First-principles data

Q: What does transition-state theory on HSE06-D3(BJ)//r2SCAN+rVV10 (no better than guessing on published processes) give for the initial uptake of Ge2H6 with no inhibitor on bare (100)-oriented Si substrate with p(2×2)-ordered buckled dimers vs. an a-SiO$_{2}$ substrate with 4.1 surface OH groups/nm² (precursor partial pressure 10 Pa) (remark: r2SCAN+rVV10 missed its lab check on sticking probabilities; first steps on ideal surfaces, not a film's selectivity; one patch of a glass that a learned potential made; the slab has a lower form; this approach missed its lab check on selectivity)?
A: The base-10 logarithm of the relative uptake rate on bare silicon versus SiO$_{2}$ at 400 °C is 13.3, the base-10 logarithm of the relative uptake rate on bare silicon versus SiO$_{2}$ at 500 °C is 12.0 and the base-10 logarithm of the relative uptake rate on bare silicon versus SiO$_{2}$ at 600 °C is 10.2.